First-principles data

* HI(a) → H(a) + I(a) dissociation step on the Al-terminated Al₃Ti(110) facet: rev-vdW-DF2 (remark: not checked against measurements) ΔE of reaction with adsorbates at infinite separation -1.43 eV
* methylated amorphous SiO2 (a model of SiOCH), with 2.8 Si-CH3 and 1.4 OH per nm², carrying the product of O-H* + Ru(PhEt)(Et-chd) → O-Ru(PhEt)(Et-chd·H)*, reaction Ru(PhEt)(Et-chd·H)* + H2 → Ru(Et-chd·H)(H2)* + PhEt (with further changes of bonds), 1.45 nm² periodic slab model: rev-vdW-DF2//r2SCAN+rVV10 (remark: not checked against measurements; a structure isn't fully relaxed; one patch of a glass that a learned potential made; other bonds change too; the slab may have a lower form) reaction energy before product desorption, relative to the separated reactants -0.06 eV, overall reaction energy, separated reactants to separated products 0.43 eV, reaction energy for desorption of the gaseous product 0.49 eV
* step from cyclo[CCCH₂CH₂CCHCH₂CH]* and O* (initial state) to cyclo[CCCH₂CHCCHCH₂CH]* and OH* (final state) on the Ir(111) facet: optB88-vdW//rev-vdW-DF2 (remark: not checked against measurements) ΔE of reaction with adsorbates at infinite separation 0.38 eV
* surface reaction cyclo[CCH₂CHCHCHCHCHCH](ads) → cyclo[CCH₂CCHCHCHCHCH](ads) + H(ads) on PtSi(011) (Si termination, b < a < c setting): rev-vdW-DF2 (remark: not checked against measurements) ΔE of reaction with adsorbates at infinite separation 0.36 eV
* CH₂OH* dissociation to HCHO* + H* on the CoSi₂(110) surface exposing both Co and Si: RPBE//rev-vdW-DF2 (remark: not checked against measurements) ΔE of reaction with adsorbates at infinite separation -0.67 eV
* clean Ru(0001) surface, reaction RuO4 → RuO3* + O* at a full inhibitor layer of HCOOH (bound by HCOOH → CHO2* + ½ H2; 7.6 per nm²), less one molecule per cell,, 1.57 nm² periodic slab model: rev-vdW-DF2//r2SCAN+rVV10 (remark: not checked against measurements; the inhibitors move aside, over an unknown barrier) reaction energy before product desorption, relative to the separated reactants -1.65 eV
* reaction Rh(C2H4)2(acac)* → Rh(CH3C(O)CHC(CH2)O)(C2H4)2* + H* on Rh(111) precovered with 23.5 B per nm², 1.57 nm² cell, acac: acetylacetonate: RPBE//rev-vdW-DF2 (remark: this method puts whole depositions too far uphill; an adsorbed state may be short-lived; the surface itself rearranges; the layer rearranges into a lower form than its reference; the layer has a lower arrangement that the search missed; the search may have missed a lower arrangement of the layer) ΔE of reaction with adsorbates at infinite separation -1.66 eV
* Cl-terminated Si(001)-(2×1) under +3.0% biaxial strain, reaction Ge (second layer) + Si (top layer) → Ge (top layer) + Si (second layer) (direct exchange between the top two layers; the two bonded atoms swap places directly, with no adatom or vacancy to help), 2.51 nm² simulation cell: r2SCAN+rVV10 (remark: not checked against measurements) reaction energy (ΔE_rxn) 0.35 eV
* the reaction acac* → CH3C(O)CHC(CH2)O* + H* on Al/Ir-terminated IrAl(110), acac: acetylacetonate: r2SCAN+rVV10//rev-vdW-DF2 (remark: not checked against measurements) ΔE of reaction with adsorbates at infinite separation -0.47 eV
* the reaction SiFI2* → SiI2* + F* on Si-terminated tetragonal MoSi2(112): optB88-vdW//rev-vdW-DF2 (remark: not checked against measurements; a pose with a barely broken bond is lower) ΔE of reaction with adsorbates at infinite separation -0.32 eV
* reaction Ta(N(CH3)2)3(NH3)* → Ta(HN(CH3)2)(N(CH3)2)2(NH2)* on N-terminated ε-TaN(10-11): rev-vdW-DF2 (remark: this method puts whole depositions too far uphill) ΔE of reaction with adsorbates at infinite separation -0.28 eV
* non-crystalline Zr₂Al₂O₇, reaction Zr-O + H2O → Zr-OH + H-O of one molecule with one Zr-O bond, for cleavage of one 2.23 Å bond selected for a low transition-state energy, where the attacked Zr has 7 O neighbors and the departing O has 3 Zr neighbors, with angles of 87° and 146° to the bond at that O: r2SCAN on r2SCAN+rVV10 geometries (remark: the same calculation in r2SCAN+rVV10 missed its lab check on reaction energies; a learned potential made the glass; other bonds change too; the search is unsure in glasses with a metal; the molecule falls apart with no barrier) energy change on reaction, starting from the free gas and the gas-free glass (negative when favoured) -0.70 eV
* hydrogen-passivated Si(100)-2×1 surface with one hydrogen atom on each dimer atom, etch step (*Si)2(*SiH)SiBr + HCl(g) → (*Si)2SiBrCl + *SiH2 (HCl breaking the Si-Si dimer bond), lateral cell size: 1.18 nm²: RPBE//r2SCAN+rVV10 (remark: not checked against measurements) ΔE_rxn from isolated reactants to product 0.18 eV
* reaction Mo((CH3)3CNH)(NH)* → Mo((CH3)3CNH)N* + H* on Mo/N-terminated β-Mo2N(001): rev-vdW-DF2 (remark: this method puts whole depositions too far uphill) ΔE of reaction with adsorbates at infinite separation 0.20 eV
* CH₂N* dissociation to CH₂* + N* on the RhAl(110) surface exposing both Al and Rh: RPBE//rev-vdW-DF2 (remark: not checked against measurements) ΔE of reaction with adsorbates at infinite separation 1.12 eV
* H loss from SiH₃Cl* to give SiH₂Cl* and H* on Si-terminated C49-TiSi₂(021) (a axis shortest, b axis longest): r2SCAN+rVV10//rev-vdW-DF2 (remark: not checked against measurements) ΔE of reaction with adsorbates at infinite separation -1.17 eV
* non-crystalline TiO₂ with 4.1 surface OH groups per square nanometer, reaction [C4H9S]* + Hf(NMe2)4 → NMe2* + [C4H9S]Hf(NMe2)3 (Hf(NMe2)4 = tetrakis(dimethylamido)hafnium) at a full inhibitor layer of butanethiol (bound by BuSH + OH* → C4H9S* + H2O; 2.7 per nm²), less one molecule per cell,, 1.46 nm² periodic slab model: optB88-vdW//r2SCAN+rVV10 (remark: not checked against measurements; one patch of a glass that a learned potential made) overall reaction energy, separated reactants to separated products 0.06 eV
* CHCHC* → CHC* + CH* on Ni-terminated δ-Ni₂Si(100) (lattice parameters b < a < c): rev-vdW-DF2 (remark: not checked against measurements) ΔE of reaction with adsorbates at infinite separation 1.14 eV
* SiHI₂* dissociation to SiI₂* + H* on the CoSi(100) surface exposing both Co and Si: RPBE//rev-vdW-DF2 (remark: not checked against measurements) ΔE of reaction with adsorbates at infinite separation -0.06 eV
* non-crystalline Al₂O₃ with 7.2 surface OH groups per square nanometer, reaction O-H* + HfCl4 → O-HfCl3* + HCl at a full inhibitor layer of bis(dimethylamino)dimethylsilane (bound by SiMe2(NMe2)2 + H* → SiC4H12N* + C2H7N; 1.8 per nm²), 1.11 nm² periodic slab model: ωB97M-V//r2SCAN+rVV10 (remark: not checked against measurements; one patch of a glass that a learned potential made; the separated products may be too high; the slab has a lower form) overall reaction energy, separated reactants to separated products -0.50 eV
* clean Si(001)-2x1 with its in-plane lattice constant changed by −1.5%, reaction P (adatom) + Si (top layer) → P (top layer) + Si (adatom) (an adatom's exchange into the top layer), 2.29 nm² simulation cell: r2SCAN+rVV10 (remark: not checked against measurements) reaction energy (ΔE_rxn) 0.03 eV
* non-crystalline Al₂SiO₅, reaction Si-O + NH3 → Si-NH2 + H-O of one molecule with one Si-O bond, single representative site, bond length 1.57 Å, bond angle 162° at the leaving O, nearest neighbors 4 O for the attacked Si and 1 Si and 1 Al for the leaving O: rev-vdW-DF2 on r2SCAN+rVV10 geometries (remark: the same calculation in r2SCAN+rVV10 missed its lab check on reaction energies; a learned potential made the glass; other bonds change too; the search is unsure in glasses with a metal; the attacked bond doesn't fully break) energy change on reaction, starting from the free gas and the gas-free glass (negative when favoured) 1.00 eV
* cleavage of hydrogen from surface-bound CH₃C, with CH₂C and H both staying adsorbed, on tetragonal WSi₂(112) terminated by silicon: r2SCAN+rVV10//rev-vdW-DF2 (remark: not checked against measurements; the surface itself rearranges) ΔE of reaction with adsorbates at infinite separation 0.09 eV
* surface reaction CH₂OH_ads → CH₂_ads + OH_ads at the Al/Co-terminated (110) surface of CoAl: rev-vdW-DF2 (remark: not checked against measurements) ΔE of reaction with adsorbates at infinite separation -0.90 eV